DFT results

DFT (r2SCAN) gives S solute at the Σ5(210)[001] STGB in fcc Au (solute on the Au site 1.6 Å away from the interface plane, boundary area of 0.76 nm² per solute atom) (remark: this method missed its lab check) an E_seg relative to a substitutional site in bulk Au (negative if bound) of -0.56 eV.